When C on O's site near the interface of amorphous Al2O3 on bixbyite In2O3(001) (6.2 Å into the bixbyite In2O3 from interface 1) is calculated with HISS (remark: one site in one model; a nearby site is lower; a lower state of another sort isn't counted; includes a wider rearrangement of the stack; an unsure charge correction; the same calculation in HSE06 missed its lab check), the ε(+4/+2) − E_VBM of bixbyite In₂O₃ is 2.96 eV.